DFT results

## NH3 on Br-precovered Mo(110) (3.6 Br/nm²), lateral cell area: 1.12 nm²
rev-vdW-DF2 results
shortest N-Mo distance (adsorbate N, surface Mo): 2.30 angstrom
longest N–H bond in the adsorbed species: 1.03 angstrom